DFT results

Calculations on β-CdH₂O₂ (ε_[11-20] = +1.5%, uniaxial) with r²SCAN+rVV10 yield a mean electron effective mass of 0.33 m_e.